Simulation summary

methylated amorphous SiO2 (a model of SiOCH), with 2.8 Si-CH3 and 1.4 OH per nm², benzotriazole adsorbed, 1.45 nm² cell by transition-state theory on r2SCAN+rVV10 (remark: not checked against measurements; one patch of a glass that a learned potential made; the slab may have a lower form) => Arrhenius desorption activation energy of the intact molecule at 250 °C 0.84 eV, log10 of the prefactor of molecular desorption in s⁻¹ at 250 °C 17.7, base-10 logarithm of the rate constant for desorption of the intact molecule in s⁻¹ at 150 °C 7.6, base-10 logarithm of the rate constant for desorption of the intact molecule in s⁻¹ at 250 °C 9.6, base-10 logarithm of the rate constant for desorption of the intact molecule in s⁻¹ at 350 °C 10.9, base-10 logarithm of the rate constant for desorption of the intact molecule in s⁻¹ at 450 °C 11.8
Si substituting for Mo at the coincidence interface of tetragonal MoSi2(110) with TiN(001), substituting on the most compressed Mo site, one antisite atom per 1.06 nm², matched at 6:12 surface cells, rotated by 1.7°, TiN strained by 2.7% and -3.8% by DFT (r2SCAN) (remark: not checked against measurements; an idealized interface, with no sites tried inside the TiN) => ΔE_seg from a substitutional site in bulk MoSi₂ (negative = attractive) -1.48 eV
monoclinic (P21/c) ZrO2 with Y on 6.25% of the cation sites and Nb on 6.25% of the cation sites, clamped to the polar phase's (001) plane at +2% biaxial strain, in its own lowest orientation, one quasi-random Zr28Y2Nb2O64 cell by r2SCAN+rVV10 => mean net Bader charge of Y 2.24 e, mean net Bader charge of Zr 2.68 e, mean net Bader charge of Nb 2.88 e, mean net Bader charge of O -1.33 e
bare AlN(10-10), etch step COF2(g) → COF (on 1 Al and 1 N) + F (on 1 Al) (COF2 breaking its C-F bond), 0.93 nm² cell by RPBE//r2SCAN+rVV10 (remark: not checked against measurements) => energy change on forming the product from the separated reactants -4.14 eV
monoclinic zirconium dioxide (P2₁/c), defect pair of a Si-for-Zr substitution and an O interstitial, charge 0, at a 3-fold site of O, C1 symmetry, local vibrational mode: the 2nd highest of 2, mainly a stretch of O-Si by HSE06 at r2SCAN's lattice (remark: its lab check passed, but had no case like this; the structure may be metastable in r2SCAN) => wave number within the harmonic approximation 908 1/cm
amorphous Ta₂O₅ with 4.7 OH/nm², reaction O-H* + HfCp2Me2 → O-Hf(C5H5)Me2* + CpH (HfCp2Me2 = bis(cyclopentadienyl)dimethylhafnium), 1.27 nm² cell by r2SCAN+rVV10 (remark: one patch of a glass that a learned potential made; the slab has a lower form) => Hf–O bond length of the newly formed bond in the product 1.97 Å
silicon, defect pair of a lattice vacancy and interstitial O, charge +1, spin 1/2, about C2v symmetry, nucleus: Si with 4 Si at 2.35 Å, 3.86 Å from the atom with the most spin, mean of 2 alike by PBEsol on HSE06 geometries (remark: another electronic state than HSE06's) => net spin within the atom's Voronoi cell 0.002 electrons
isolated Ca⁰–Ru⁰ atom pair, lowest electronic state found, head-on collision, by centre-of-mass energy by scalar-relativistic ωB97M-V (remark: not checked against measurements) => turning-point distance for a collision energy of 1 eV 1.771 Å, turning-point distance for a collision energy of 3 eV 1.635 Å, turning-point distance for a collision energy of 10 eV 1.458 Å, turning-point distance for a collision energy of 30 eV 1.262 Å, turning-point distance for a collision energy of 100 eV 1.017 Å, turning-point distance for a collision energy of 300 eV 0.803 Å
cubic boron nitride, interstitial Ni by hybrid DFT (HSE06) (remark: a lower state may be missing; this method missed its lab check) => most positive stable charge 2 e
Ru (P63/mmc), free-standing 1.22 nm thick (11-20) film, 9 atomic layers by PBEsol on rescaled r2SCAN geometries (remark: functionals differ widely on its moments) => maximum atomic magnetic moment 0.00 μB
InGaZnO₄ in the amorphous state, O atom (bonded to 1 In, 2 Ga and 1 Zn; 2.71 Å from the defect) at an O vacancy holding one H (charge -1; as H on metal; the missing O was bonded to 2 In and 1 Ga; nearest metals In at 1.9 Å, In at 2.5 Å, Ga at 3.1 Å, Ga at 3.7 Å and Ga at 3.8 Å) by DFT (r2SCAN) (remark: not checked against measurements; a learned potential made the glass; it may ionize in a larger cell; metals trap two of the electrons, and in HSE06 such forms are almost never as stable as charge +1; without the cell's charged background, about 0.2 eV higher per unit of positive charge; with the core hole its sign may differ) => O 1s BE shift (initial state only) vs. mean O BE of the defect-free film 0.59 eV, initial-state contribution to the O 1s binding energy shift, referenced to the same atom with no defect present 0.04 eV
InAs (F-43m) with Sn on 6.25% of the In sites (1.1×10²¹ cm⁻³), periodic array of neutral dopants, at the undoped r2SCAN+rVV10 lattice, no spin-orbit coupling by HSE06 on r2SCAN geometries (remark: not checked against measurements) => Fermi level relative to the conduction band minimum in the rigid-band model of the undoped host with the same number of electrons 1.501 eV, rigid-band DOS at EF of the host at the same n-type carrier concentration 5e+21 per eV per cm³
Ir(111) with a terrace Cl coverage of 1.0 nm⁻², etch step *IrCl3 + *Cl → IrCl4(g) (the Ir is an adatom, and takes Cl from the terrace), 1.02 nm² cell by rev-vdW-DF2//r2SCAN+rVV10 (remark: not checked against measurements) => activation energy barrier 0.52 eV, transition-state energy relative to the adsorbed products 0.54 eV
free-standing slab model of the anatase (I41/amd) TiO₂ (112) surface containing 6 cation layers, at -2% biaxial strain, bare by one-shot HSE06 on r2SCAN+rVV10 orbitals and geometries (remark: not checked against measurements; these methods wrongly put other TiO2 phases below rutile) => energy relative to the bulk rutile (P42/mnm) phase without strain 199.4 meV per cation, energy of the equally strained crystal that it was cut from relative to the bulk rutile (P42/mnm) phase without strain -71.7 meV per cation
amorphous WO₃ with 4.1 OH/nm² (model of the native oxide on W), reaction MoOF4 → MoOF3* + F*, 1.46 nm² cell by r2SCAN+rVV10 (remark: not checked against measurements; one patch of a glass that a learned potential made; other bonds change too) => adsorbed-product state energy with respect to the isolated reactants -0.90 eV
S at the Σ = 9 (221)[11̄0] symmetric tilt grain boundary in bcc Mo, 1.12 solute atoms per nm² by DFT (r2SCAN) (remark: this method missed its lab check) => strongest-binding-site segregation energy, relative to the most stable site in bulk Mo (negative if bound) -2.70 eV